At the ωB97M-V//ωB97X-D3(BJ) level, the gas-phase dissociative electron attachment e⁻ + V(OMe) → V + OCH3⁻ (remark: not checked against measurements; a ground state's spin is unsure) shows a thermodynamic threshold (T = 0 K) of 2.24 eV.

According to r²SCAN+rVV10, Sr-substituted Pbca ZrO2 (antipolar orthorhombic), Sr/(all cations) = 3.12%, compensating O vacancy site fraction = 1.56% (Zr31SrO63 SQS supercell, one configuration, matched to the polar phase's (001) plane at 0% biaxial strain, own lowest-energy orientation) has a Bader charge of Sr (average) of 1.60 e, a Bader charge of Zr (average) of 2.69 e and a Bader charge of O (average) of -1.35 e.

According to rev-vdW-DF2, an ordered monolayer of the amine C18H39N (R-NH2 → RNH2*, R = octadecyl) on bare Co(0001) surface (remark: this kind of calculation missed its lab check) has a SAM packing density with the lowest energy per adsorbate (3.81 vs 4.76 vs 5.44) of 4.76 molecules/nm².

At the r2SCAN level, the Si vacancy at the C core of the Frank partial of vacancy type in SiC in P63mc (4H polytype, Burgers vector 1/4[0001], line along ⟨11-20⟩, fault plane (0001), lowest core structure found, one defect per 12.3 Å of line) (remark: a neighbour fills the vacancy at the core or in the bulk) shows a core-centre distance of the minimum-energy site, charge 0 of 0.2 Å.

According to transition-state theory with Eckart tunneling on ωB97M-V//ωB97X-D3(BJ), the gas-phase abstraction reaction of PtCl2(CO)2 with SiCl3 to give PtCl(CO)2 and SiCl4 (remark: not checked against measurements; overstated, as the saddle lies below the reactants; strong spin-orbit coupling is left out) has a common logarithm of the limiting high-pressure reaction probability per collision at 100 °C of 0.0, a common logarithm of the limiting high-pressure reaction probability per collision at 200 °C of -0.1, a common logarithm of the limiting high-pressure reaction probability per collision at 300 °C of -0.7 and a common logarithm of the limiting high-pressure reaction probability per collision at 400 °C of -1.4.

According to r2SCAN, wz-Al0.67Sc0.33N with a cation-site Y concentration of 16.7% ((0001) film, biaxial strain ε = +3%, one Al24Sc16Y8N48 quasirandom cell, no domain walls) (remark: not checked against measurements) has a piezoelectric stress constant e33 of 3.75 C/m², a piezoelectric stress constant e31 of -0.68 C/m², a piezoelectric stress constant e15 of -0.06 C/m² and an e31,eff of a substrate-clamped thin film of -3.95 C/m².

At the scalar-relativistic r²SCAN level, a neutral Fe atom interacting with a neutral As atom in vacuum (in the lowest electronic state located) shows an E(next) − E(lowest) for the electron configurations found at R = 1.6 Å of 0.16 eV, an E(next) − E(lowest) for the electron configurations found at R = 1.8 Å of 0.06 eV and an E(next) − E(lowest) for the electron configurations found at R = 2 Å of 0.10 eV.

At the r²SCAN on HSE06 geometries level, Si-site P in beta-Si3N4 in P63/m (charge 0, spin 1/2, about C1 symmetry, nucleus: Si with 4 N at 1.73 Å, 4.9 Å from the atom with the most spin) (remark: this charge is never the stable one; the isotropic part lacks core polarization) shows an isotropic HFCC of ²⁹Si of -38.2 MHz and a b(²⁹Si) (A∥ = a + 2b) of -1.93 MHz.

According to LAK on r²SCAN geometries, an O atom (bonded to 1 In, 1 Ga and 2 Zn; 3.16 Å from the defect) at interstitial H (charge +1; as a hydroxyl; nearest metals Ga at 2.4 Å, Ga at 2.5 Å, Zn at 2.7 Å, Ga at 3.0 Å and Ga at 3.1 Å) in amorphous-phase InGaZnO4 (remark: such values missed their lab check; a learned potential made the glass) has a ¹⁷O quadrupole coupling C_Q (eQV_zz/h) of 2.65 MHz.

According to r2SCAN, a Ti vacancy in a stack of amorphous HfO2 and amorphous SiO2 between TiN(001) electrodes with 1.7 more O per nm² (in the electrode's outer plane at interface 1 (with the amorphous HfO2), at a site bonded to 5 N + 1 O, 8.6×10¹³ per cm²) (remark: one site in one model; only its sign was checked against measurements) has an electron barrier shift (positive for an increase in effective work function) of 0.29 eV.

According to harmonic transition-state theory on RPBE//rev-vdW-DF2, the reaction Mo(PhEt)* → Mo* + PhEt* on Mo(321) (PhEt: ethylbenzene) (remark: the barrier may be too low, as DFT didn't follow the whole path) has a 200 °C forward rate constant, log10(k/s⁻¹) of 4.8, a 300 °C forward rate constant, log10(k/s⁻¹) of 6.3, a 400 °C forward rate constant, log10(k/s⁻¹) of 7.4 and a log10(k_rev/s⁻¹) at 300 °C, per site at unit coverages of 5.7.

According to scalar-relativistic r²SCAN, an isolated pair of neutral Na and Sr atoms (lowest electronic state found, head-on collision, by centre-of-mass energy) (remark: not checked against measurements) has a closest-approach distance at 1 eV of 2.595 Å, a closest-approach distance at 3 eV of 2.087 Å, a closest-approach distance at 10 eV of 1.634 Å, a closest-approach distance at 30 eV of 1.299 Å, a closest-approach distance at 100 eV of 0.950 Å and a closest-approach distance at 300 eV of 0.700 Å.

At the r²SCAN on r²SCAN+rVV10 geometries level, reacted CF2 (split into CF (on Ni and Si) and F (on Si)) on clean NiSi(010) slab (Miller indices referred to the Pnma cell with b shortest) (adsorption density 0.89 nm⁻²) (remark: the thin slab distorts; the surface is metastable, as it has a lower form; other products may be lower) shows a work function after adsorption of 5.24 eV.

According to HSE06-D3(BJ)//r²SCAN+rVV10, the etch step (*O)2SiF2 + COF2(g) → (*O)SiF3 + *OCOF (COF2 breaking the Si-O back bond) on fluorine-terminated (0001) surface of α-quartz SiO2 (9.7 F atoms per nm²) (cell area 1.44 nm²) (remark: one edge is a state of the slab's back) has a calculated thin-slab energy gap before the reaction step, taking surface states into account of 7.75 eV, a slab valence band maximum (VBM) including surface states, relative to vacuum, before reaction of -10.33 eV, a slab LUMO energy vs. vacuum before the reaction step of -2.58 eV and a calculated HOMO–LUMO gap of the thin slab with the reaction products adsorbed, including surface states of 7.26 eV.

At the transition-state theory on rev-vdW-DF2//r²SCAN+rVV10 level, the etch step (*Ge)(*GeH)(*Si)SiH + HCl(g) → (*Ge)(*GeH)(*Si)SiCl + H2(g) (HCl replacing H) on 2×1-reconstructed Si0.5Ge0.5(100) surface, one H per dimer atom (initial Si site coordination: 1 H at 1.49 Å + 1 Si at 2.36 Å + 2 Ge at 2.40/2.45 Å, A_cell = 1.22 nm²) (remark: r2SCAN+rVV10 missed its lab check on barriers; one random arrangement of the alloy) shows a log10 of the rate in s⁻¹ at which a free site reacts over the barrier with the gas at 1 Torr, 25 °C of -13.2, a log10 of the rate in s⁻¹ at which a free site reacts over the barrier with the gas at 1 Torr, 250 °C of -6.1, a log10 of the rate in s⁻¹ at which a free site reacts over the barrier with the gas at 1 Torr, 600 °C of -2.2 and a base-10 logarithm of the forward rate constant in s⁻¹ at 25 °C, with the adsorbed state as the initial state of -6.3.

At the scalar-relativistic r²SCAN level, a neutral In atom interacting with a neutral Ta atom in vacuum (lowest electronic state found, head-on collision, vs. center-of-mass energy) (remark: not checked against measurements; lacks spin-orbit coupling, which matters here) shows a closest-approach distance at 1 eV of 2.131 Å, a closest-approach distance at 3 eV of 2.014 Å, a closest-approach distance at 10 eV of 1.781 Å, a closest-approach distance at 30 eV of 1.524 Å and a closest-approach distance at 100 eV of 1.230 Å.